Calculated properties

1. GaP (gallium(III) phosphide) (R3̄m, rhombohedral), strained +1.5% in shear between [112̄0] and [11̄00]: LDA E_strain 0.798 meV/atom, shear stress component 0.864 GPa
2. FePd4Ni4 (I4/mmm): PET-OMat-S (machine-learned potential) lowest optical phonon frequency at Γ (imaginary shown as negative) 99.19 1/cm
3. Mg₆Si₂NF (Fm3̄m, cubic), biaxial ε∥ = +1.6%, (111) plane: HSE06 E_strain 3.888 meV/atom, ⟨σ∥⟩ (tension positive) 2.446 GPa
4. TiPtSn (P6₃/mmc, hexagonal), keeping the TiPtAl lattice: HSE06 computed electronic band gap 0.00 eV
5. AgCu₄NiSn₂ (Pm, monoclinic), biaxial ε∥ = +1%, (010) plane: BLYP DOS within ~0.2 eV of EF 0.380 states/eV per atom
6. VPdSi (Pnma, orthorhombic): PBEsol ΔEf -0.55 eV/atom
7. cubic CsPbCl3 (Pm-3m), -3% biaxial strain in the (001) plane: SCAN computed electronic band gap 1.84 eV
8. PdNi₂InSb (P3m1, trigonal), biaxial ε∥ = +1%, (0001) plane: r2SCAN cell volume per atom 16.6 Å3/atom
9. CrCo₄Ga₃ (P4/mmm, tetragonal): PET-OMat-S (machine-learned potential) Voigt–Reuss–Hill shear modulus 75.48 GPa, Hill-averaged Young's modulus 198.3 GPa, C11 235.9 GPa, C12 153.3 GPa, C13 145.8 GPa, C33 232.1 GPa
10. Ba₂Sr₄TiO₈ (I4/mmm, tetragonal): r2SCAN absorption edge at α = 10 μm⁻¹ 3.738 eV, optical reflectance for 589 nm light 11.86 %, n(589 nm) 2.051, imaginary part of the refractive index at 589 nm 0.000, n(193 nm) 1.980, imaginary part of the refractive index at 193 nm 0.644
11. TaMo₂ (Fd3̄m, cubic): PBEsol+DMFT long-time d-shell moment in the paramagnet (maximum over sites) 0.114 μ_B, largest equal-time local magnetic moment of any d shell 1.752 μ_B, m*/m_band 1.069
12. Sc₂AgGa₂ (P4/mbm, tetragonal): BEEF-vdW cell volume per atom 19.5 Å3/atom